Calculated properties

crystal, symmetry, theory, elastic shear modulus [GPa], Young's modulus E [GPa]
BiZr2O2, "I4/mmm, no. 139", r²SCAN+rVV10, 74, 191
BaCuInS3, "Cmcm, no. 63", DFT (r2SCAN), 26, 68
Ni2AuAl, P4/mmm, DFT (r2SCAN), 47, 129
β-ZrNBr, -, r²SCAN+D4, 23, 59